Simulation summary

Pd5Cd in C2/m
functional: HSE06 hybrid DFT
density of states within about 0.2 eV of the Fermi level: 0.864 states/eV per atom

C2H6N10O2 in P-1, +2% biaxial strain in the (001) plane
functional: rVV10
remark: doubtful
mean electron effective mass: 5.14 electron masses

MgHg3S2Se2 in Fmm2, orthorhombic, on the lattice of MgCd3S2Se2
functional: revPBE0
theoretical band gap: 1.73 eV

Ba5Bi2OSe in P4/mmm, tetragonal
functional: SevenNet-0+D3(BJ) (machine-learned potential)
shear modulus (Hill average): 12.86 GPa
Young's modulus (Hill average): 33.86 GPa
elastic constant C11: 53.82 GPa
elastic constant C12: 23.04 GPa
elastic constant C13: 18.83 GPa
elastic constant C33: 48.63 GPa

PbHg3Te4 in P-43m, cubic
functional: HSE06 hybrid DFT
volume: 38.6 Å³ per atom

Si2CN4 in Aea2, -1.5% biaxial strain in the (010) plane
functional: r2SCAN meta-GGA
mean electron effective mass: 0.99 electron masses

YAl3O6 in R-3, rhombohedral
functional: r2SCAN meta-GGA
mean electron effective mass: 0.47 electron masses

Cu2SO3 in P21/c, monoclinic, +0.8% biaxial strain in the (010) plane
functional: r2SCAN meta-GGA
volume: 11.5 Å³ per atom

Ca2RuCu3O6 in C2/m, monoclinic
functional: r2SCAN meta-GGA
theoretical band gap: 0.19 eV

CaFeSb2 in P4/nmm
functional: r2SCAN meta-GGA
volume: 24.6 Å³ per atom

Fe2Pt3Co7 in C2/m, monoclinic
functional: GGA-PBEsol
formation energy: -0.07 eV per atom

ZnLa2PbO6 in R-3, rhombohedral
functional: MACE-MPA-0 (machine-learned potential)
elastic constant C11: 176.8 GPa
elastic constant C12: 159.9 GPa
elastic constant C13: 67.27 GPa
elastic constant C33: 151.5 GPa
elastic constant C44: 2.38 GPa

Sc2Zr3N4 in P-3m1, trigonal
functional: SevenNet-0 (machine-learned potential)
bulk modulus: 170 GPa

BaPd3Ge in Imma, orthorhombic
functional: r2SCAN meta-GGA
bulk modulus: 86 GPa

Ag2AuIn in P4/mmm, tetragonal
functional: GGA-PBEsol
formation energy: -0.13 eV per atom

IrRhZnAl in P-43m, cubic
functional: mTASK
density of states within about 0.4 eV of the Fermi level: 0.256 states/eV per atom

C7H3F2N in P21/m, monoclinic
functional: PET-OMAD-S+D3(BJ) (machine-learned potential)
remark: without LO-TO splitting
highest zone-center phonon frequency: 3137 cm⁻¹

anatase hafnia
functional: GGA-PBEsol
energy relative to the fluorite structure: -30.24 meV/atom

NaTlMnH6 in F-43m, cubic
functional: WC
remark: not the ground state; doubtful: the gap is so narrow that the bands may be crossed or inverted
theoretical band gap: 0.10 eV

Fe2AgMg3 in P4/mmm, tetragonal
functional: GGA-PBEsol
remark: without LO-TO splitting
highest zone-center phonon frequency: 285 cm⁻¹

TlPVO4 in C2/c, monoclinic
functional: PBE+U
net magnetic moment: 0.00 μB per atom

HfPd2In in P4/mmm, -0.8% biaxial strain in the (001) plane
functional: MACE-MPA-0 (machine-learned potential)
energy relative to the unstrained cell: 1.193 meV/atom
mean in-plane stress, positive in tension: -1.288 GPa

NpAsTe in P4/nmm, tetragonal, +3% uniaxial strain along [001], other dimensions held
functional: GGA-PBEsol
mean distance to the nearest neighbour: 2.982 Å
shortest distance from As to its first shell of neighbours: 2.867 Å
longest distance from As to its first shell of neighbours: 3.005 Å

Rb2LiAgBr2Cl2 in Pmm2, orthorhombic
functional: HSE06 hybrid DFT
theoretical band gap: 3.72 eV